formula	symmetry	system	method	remark	result
near-interfacial O vacancy in the Al₂O₃/InP(001) heterostructure (In-terminated substrate)	-	0.1 Å into the amorphous Al2O3 from interface 1, the upper cation-terminated (001) face of InP against Al2O3, at a site bonded to 1 Al + 2 In, Fermi level at the VBM of InP, against O2 molecules	r²SCAN	one site in one model; includes a wider rearrangement of the stack; not checked against measurements	E_f (q = 0) 4.56 eV; E_f (q = -2) 7.77 eV
ZrSi2	Cmcm	neutral Si vacancy	PBEsol on r2SCAN geometries	not checked against measurements	E_form vs. elemental bulk Si 1.18 eV
interstitial O in amorphous In-Zn oxide (In:Zn = 1:1)	-	at a site where it rests at charge 0 as a peroxide ion, with O bonded to Zn at 1.99 Å, Zn at 2.16 Å, In at 2.21 Å, and O bonded to Zn at 2.12 Å, Zn at 2.19 Å, In at 2.30 Å, Fermi level at the conduction band minimum, against ½O2	HSE	a learned potential made the glass; not checked against measurements, and a related check on crystals missed; one site in one model; includes a lasting rearrangement of the glass	E_f (q = -2) -0.41 eV
nitrogen incorporated in place of oxygen in an amorphous Ga-Zn-O network (Ga-to-Zn ratio of 1 to 1)	-	for EF at the conduction band minimum and ½N₂ and ½O₂ reservoirs, at the oxygen site formerly bound to gallium at 1.85 and 1.89 Å and zinc at 2.12 and 2.25 Å	DD-PBE0	a learned potential made the glass; not checked against measurements, and a related check on crystals missed; a single hole may be bound too weakly; one site in one model	E_f (q = 0) 4.78 eV
interstitial O near the interface of Al2SiO5 on GaN(0001)	-	4.6 Å into the amorphous Al2SiO5 from interface 2, the N face, (000-1), of GaN against Al2SiO5, bonded to 2 Al + 1 O at charge 0, bonded to 2 Al at charge -2, Fermi level at the VBM of GaN, against O2 molecules	r²SCAN	one site in one model; its depth differs with its charge; not checked against measurements	E_f (q = -1) 1.58 eV
CCHCHCCO_ads on platinum (111)	-	-	r2SCAN+rVV10//rev-vdW-DF2	the same calculation in rev-vdW-DF2 missed its lab check	formation energy referenced to gas-phase CH₄, H₂O and H₂ 6.48 eV
Ge on Si's site near the interface of HfO2/SiO2 on Si(001)	-	0.2 Å into the amorphous HfO2 from interface 2, the first interface of SiO2 with HfO2, at a site bonded to 4 O, Fermi level at the VBM of Si, against Ge and Si	r²SCAN	one site in one model; not checked against measurements	E_f (q = 0) 3.81 eV
Al substituting for Ga near the a-Al₂O₃/a-InGaZnO₄ interface	-	0.3 Å into the amorphous InGaZnO4 from interface 2, at a site bonded to 5 O, Fermi level at the VBM of amorphous InGaZnO4, against fcc Al and α-Ga	HISS	one site in one model; not converged with the cell's size; a hybrid's energy for a metal is a doubtful reference; not checked against measurements	E_f (q = +2) -7.05 eV